pristine (010) facet of β-phase Ga₂O₃, surface Ga atom (bonded to 5 O; 1.7 Å below the adsorbate-free surface's top heavy atom) beside reacted AlMe3 (split into C2H6Al (on Ga and O) and CH3 (on Ga)), coverage 0.73 per nm²; HSE06 ΔSCF on r²SCAN+rVV10 geometries (remark: its lab check passed, but had no case like this; the surface is metastable, as it has a lower form; its calibration, in a metal, may not carry over; other products may be lower); binding energy Eb of the gallium 2p3/2 level with respect to the vacuum level of the surface without adsorbates (calibrated to one measured line) 1123.69 eV
non-crystalline Si₄O₅N₂, reaction Si-N + HBr → Si-Br + H-N of one molecule with one Si-N bond, at one 1.75 Å bond picked for a low product, with the attacked Si bonded to 2 O and 2 N, and the leaving N to 3 Si at angles of 88° and 137° to the bond, in the product; r²SCAN+rVV10 (remark: a learned potential made the glass); net atomic charge on the attacked Si (Bader) 3.07 e; leaving N Bader charge -2.00 e; net Bader charge on the reacting molecule's Br -0.68 e; Bader charge q(H) of the transferred atom 0.46 e
clean Ir(111) surface, C atom (in C5H7O2; bonded to O and 2 C; one of 2 alike) of the adsorbed product of the step Cu(acac)2 → Cu(acac)* + acac*, coverage 0.98 per nm²; RPBE ΔSCF on r²SCAN+rVV10 geometries (remark: its lab check passed, but had no case like this; the product may have lower forms); C 1s binding energy (referenced to the Fermi level, calibrated to one measured line) 285.45 eV
HfO2 (space group Pca21), Sr on Hf's site, net spin 1 μB at charge -1 and 0 μB at charge -2; DD-r²SCAN + one-dimensional multiphonon theory with HSE06 coupling (remark: one charge is never the lowest (negative U); from an extrapolated curve; near or past the s-wave limit, so it only shows fast capture; such values missed their lab check badly, and real capture can be far faster); hole capture cross section by direct multiphonon emission at 300 K for the defect in charge state -2 1.5e-13 cm²
5-atom Sn cluster on bare C54-TiSi₂(001), lowest form found, unreacted with the surface; RPBE (remark: the same calculation in r2SCAN+rVV10 missed its lab check; rests on an intact structure that is metastable against reacting with the surface; the thin slab distorts; the surface is metastable, as it has a lower form); cluster binding energy per atom vs. separated adatoms on the surface (positive = bound) -0.08 eV; binding energy of one atom to the rest of the adsorbed cluster, relative to an isolated adatom (positive if bound) 0.00 eV; cohesive energy per atom of the adsorbed cluster, including its bonding to the surface, vs. free atoms (positive = bound) 3.24 eV; E_3 + E_2 − EN (adsorbed clusters, N the total number of atoms) 0.00 eV
otherwise H-saturated Ge(001)(2×1), reaction SiH3Cl(g) → SiH3* + Cl* (dissociative adsorption; SiH3 goes to the Ge atom and Cl to the Sn atom) at neighbouring atoms of two dimers in one row (bare Ge and bare Sn), 2.56 nm² cell; HSE06-D3(BJ)//r²SCAN+rVV10 (remark: r2SCAN+rVV10 missed its lab check on barriers); forward reaction barrier from the adsorbed state 0.53 eV; apparent activation energy (TS relative to the separated reactants) -0.07 eV; reverse activation barrier Ea(rev) 1.76 eV; maximum uphill energy along the reaction pathway, from any state to any later one 0.53 eV
initially bare a-InGaZnO₄ with 7.7 HCl adsorbed per nm², removal of one surface atom as H2O(g), 1.16 nm² cell; r²SCAN+rVV10 (remark: not checked against measurements; a rebuilt layer, which a real surface needn't reach; an upper bound; one patch of a glass that a learned potential made); energy of removal at the most favourable site found, using surface ligands where any are needed 1.61 eV
reaction MoO2I2(g) + 2 NH3(g) → Mo(s) + H2(g) + I2(g) + N2(g) + 2 H2O(g); rev-vdW-DF2 (remark: this method missed its lab check, putting depositions too far uphill); ΔE_elec of reaction 2.28 eV; ΔG at 200 °C with each gas at 1 bar 0.86 eV; ΔG at 300 °C with each gas at 1 bar 0.62 eV; ΔG at 400 °C with each gas at 1 bar 0.38 eV
bare Si0.5Ge0.5(100), with buckled dimers (p(2×2)), one impact of a neutral 50 eV Ar atom, incident at 55° from the normal, on a line that passes 0.66 Å from Si 3.0 Å below the top and 1.91 Å from Si 1.8 Å below the top, slab at 0 K; r²SCAN molecular dynamics (remark: not checked against measurements; not converged with the k-mesh; one trajectory, not a mean); number of bonds of the slab remaining broken among retained atoms, after relaxation 12; number of bonds formed in the slab between the remaining atoms after relaxation 15
non-crystalline In–Ga–Zn oxide with [In]:[Ga]:[Zn] = 2:1:1, O atom (neighbours In at 2.07 Å (which has 4 O), In at 2.16 Å (5 O), In at 2.20 Å (5 O), In at 2.30 Å (4 O); 2.46 Å from the defect) at an O vacancy holding two H (charge 0; as two H on metals; the missing O was bonded to 3 In; nearest metals In at 1.9 Å, In at 2.1 Å, In at 2.3 Å, In at 3.1 Å and Ga at 3.4 Å); r²SCAN ΔSCF (remark: not checked against measurements; a learned potential made the glass); EB(O 1s) − ⟨EB(O 1s, defect-free film)⟩ -0.01 eV
a-In-Ga-O (cation ratio In:Ga = 3:1), Ga atom (bonded to 4 O at 1.85 to 1.90 Å), defect-free, quenched sample 8; r²SCAN with semicore states (remark: such values missed their lab check; a learned potential made the glass); ⁷¹Ga QCC (C_Q) 23.1 MHz
clean germanium (100) surface with p(2×2) dimer buckling, band of the antisymmetric N-C stretch of CH3 bonded to N (one mode per cell) at the reacting site after the step SiMe3(NMe2) → SiMe3* + NMe2*, 1.3 nm² cell; DFT-PBEsol (remark: the product may have lower forms); bond length averaged over the stretching bonds 1.445 angstrom